DFT results

Q: What does LDA give for the (001) surface of Ca₃CrN₃ (Cmcm) (film 7.5 angstroms in thickness)?
A: The work function φ is 2.39 eV.

Q: What does PBEsol give for the point defect Hg_In in a sheet of InSbO₃ (sublattice concentration 1/6)?
A: The work function φ is 5.35 eV.

Q: What does PBEsol give for the (110) surface of ordered W₀.₂₅Mo₀.₇₅ (Fm-3m) (film 6.7 angstroms in thickness)?
A: The work function φ is 4.77 eV.

Q: What does PBEsol give for a (10-10)-oriented film of CaMgAu₂ (approximately 9 Å thick, indexed in the unit cell of the ordered structure)?
A: The work function φ is 3.27 eV.